Calculated properties

| formula | case | method | remark | quadrupole coupling C_Q of ²H [MHz] | field-gradient asymmetry η |
|---|---|---|---|---|---|
| reduced-density amorphous InGaZnO₄ (ρ = 5.53 g cm⁻³) | H atom (of a hydroxyl; nearest O at 0.967 and 2.45 Å; its O has Zn at 2.05 Å (which has 5 O), In at 2.22 Å (6 O), In at 2.25 Å (6 O)) at interstitial H (charge +1; as a hydroxyl; nearest metals Zn at 2.6 Å, In at 2.7 Å, In at 2.8 Å, Ga at 3.2 Å and Ga at 3.2 Å) | r2SCAN | such values missed their lab check, which had only other elements; a learned potential made the glass; includes a lasting rearrangement of the glass | 0.298 | 0.01 |